DFT (PBEsol) gives MgCu2Zn4 (I4/mmm) a DOS within ~0.2 eV of EF of 0.306 states/eV per atom.
PET-OMat-S (machine-learned potential) gives TiMoSiC3 (P3m1) a ΔHf of 0.07 eV per atom.